the reaction of adsorbed Rh(CH$_2$CHCHCH$_2$) with adsorbed O to give adsorbed Rh and adsorbed CH$_2$CHCH(CH$_2$)O on the (100) surface of rhodium was studied in r2SCAN+rVV10//rev-vdW-DF2 (remark: this method puts whole depositions too far uphill), where its energy change of the surface reaction, each species adsorbed on its own equals 0.70 eV.
Within RPBE//r2SCAN+rVV10, the etch step (*Sb)2(*SbH)GaBr → the surface without it + GaBr(g) (GaBr leaving; once the site has reacted with 1 HBr) on clean GaSb(110) (1.58 nm² cell) (remark: not checked against measurements) is found to have a net reaction energy after product desorption of 0.97 eV and an energy to desorb the gaseous product of 0.45 eV.
Ir(acac)2 → Ir(CH$_3$C(O)CHC(CH$_2$)O)(acac) + H (all species adsorbed on Ir(100)) (acac: acetylacetonate) was studied in r2SCAN+rVV10//rev-vdW-DF2 (remark: this method puts whole depositions too far uphill), where its energy change of the surface reaction, each species adsorbed on its own equals -0.89 eV.
Within RPBE//rev-vdW-DF2, the surface dissociation step HfH(NH)F* + * → Hf(NH)F* + H* on Hf/N-terminated HfN(100) (remark: this method puts whole depositions too far uphill) is found to have an energy change of the surface reaction, each species adsorbed on its own of 0.56 eV.
Within RPBE//r2SCAN+rVV10, the etch step F2(g) → F (on the site's neighbour Si) + F (on the site's neighbour Si), with the surface's Si-Si and As-Si parted (the first reaction of F2 near the Si-Si back bond of (*Si)2(*SiH)SiH; doped with As; As in place of a subsurface Si, two bonds from the site) on silicon (100) surface in the 2×1 reconstruction with one hydrogen atom at each end of every dimer (1.18 nm² cell) (remark: not checked against measurements; a state is metallic, and so sensitive to the k-mesh; for very heavy doping, and the dopant's effect is uncertain by about 0.1 eV) is found to have a reaction energy from separated reactants to product of -6.26 eV.
The etch step (*N)2SiF2 + H(g) → (*N)SiHF2 + *N• (H• breaking the Si-N back bond, from the Si side; once the site has reacted with 1 HF) on Si$_3$N$_4$ (amorphous, surface F: 4.3 nm⁻², surface NH: 4.3 nm⁻²) (at a site with one Si that starts bonded to F at 1.58, F at 1.58, N at 1.72 and N at 1.74 Å, whose 1.74 Å bond breaks, 1.16 nm² cell) was studied in r2SCAN+rVV10 (remark: not checked against measurements; its edge-sharing tetrahedra may be unusually reactive; one patch of a glass that a learned potential made; one site of one small amorphous model; the surface is metastable, as it has a lower form), where its reaction energy from separated reactants to product equals 0.00 eV.
Within r2SCAN+rVV10//rev-vdW-DF2, Cl transfer from adsorbed SiCl₂CH₃ to the Mo/Si-terminated tetragonal MoSi₂(110) surface to give SiClCH₃* and Cl* (remark: not checked against measurements) is found to have an energy change of the surface reaction, each species adsorbed on its own of -0.35 eV.
Within r2SCAN+rVV10//rev-vdW-DF2, the CH$_3$CH$_2$OH* → CH$_3$CH$_2$O* + H* step on ruthenium(0001) carrying 3.1 preadsorbed N,N'-dimethylacetamidinate (Me-amd) ligands per nm² (1.59 nm² cell, Me-amd: N,N'-dimethylacetamidinate) (remark: not checked against measurements) is found to have an energy change of the surface reaction, each species adsorbed on its own of -0.35 eV.
the reaction SiHBr2* → SiHBr* + Br* on Si-terminated Mo5Si3(110) was studied in rev-vdW-DF2 (remark: not checked against measurements), where its energy change of the surface reaction, each species adsorbed on its own equals -0.38 eV.
the reaction Zr(CH3O)(MeCp)2(CH3)* → Zr(CH3O)(MeCp)(CH3)* + (MeCp)* on Al-terminated D023-ZrAl3(110) was studied in r2SCAN+rVV10//rev-vdW-DF2 (remark: this method puts whole depositions too far uphill), where its energy change of the surface reaction, each species adsorbed on its own equals -0.76 eV.
Within optB88-vdW//rev-vdW-DF2, AlH(CH$_3$)* → AlH* + CH$_3$* on Al-terminated Ni$_2$Al$_3$(10-11) (remark: this method puts whole depositions too far uphill) is found to have an energy change of the surface reaction, each species adsorbed on its own of -0.17 eV.
Within RPBE//rev-vdW-DF2, the elementary step SiH$_4$(ad) → SiH$_3$(ad) + H(ad) on acac-modified Mo(110) (ligand density 2.3 nm⁻²) (1.75 nm² cell, acac: acetylacetonate) (remark: not checked against measurements; an adsorbed state may be short-lived; it may split as it lands; the layer has a lower arrangement that the search missed) is found to have an energy change of the surface reaction, each species adsorbed on its own of -0.22 eV.